Simulation summary

compound & space group & case & experiment & functional & remark & result \\
\hline
LaYS2 & R-3m & (11-20) surface, 7.9 Å film & - & r²SCAN+SOC & - & DOS within ~0.2 eV of EF 0.584 states/eV per atom \\
hexagonal UReB3 & No. 194 & - & - & PBEsol & - & DOS within ~0.4 eV of EF 0.742 states/eV per atom \\
orthorhombic aluminum selenide & No. 44 & (110) face, 14.5 Å thick film & bulk Al2Se3 (defect wurtzite, P63mc): band gap 3.1 eV (300 K) & TASK & - & calculated Eg (direct) 3.478 eV \\
MgCuPI & Pmm2 & neutral Cu-on-P antisite, 32-atom cell, from the pure elements & - & LAK & doubtful: it includes the strain energy of another functional's geometry & formation energy E_f 1.31 eV \\